m-zirconia, Cl replacing O paired with a vacancy on the O sublattice, charge -2, spin 1/2, on the O site with 4 Zr at a mean 2.21 Å and the O site with 3 Zr at a mean 2.09 Å, about C1 symmetry, nucleus: Zr with 6 O at 2.06 to 2.26 Å, 3.47 Å from the atom with the most spin; HSE06 (remark: hardly checked against measurements for such a metal; much of the isotropic part may be the PAW potential's error; the isotropic part is numerically unsure by about 3 MHz; the orbital term is left out, and may be large; the isotropic part lacks core polarization); isotropic ⁹¹Zr hyperfine coupling a -14.3 MHz
ordered Hf0.5Zr0.5O2 [Pc], Si replacing Hf, polar orthorhombic phase, Hf and Zr in alternate (001) planes, charge +1, spin 1/2, about C1 symmetry, nucleus: Zr with 7 O at 2.03 to 2.27 Å, 3.73 Å from the atom with the most spin; r2SCAN on HSE06 geometries (remark: the isotropic part is numerically unsure by about 3 MHz; the isotropic part lacks core polarization; in a test radical the isotropic part was over 25% off the all-electron value); isotropic ⁹¹Zr hyperfine coupling a 2.39 MHz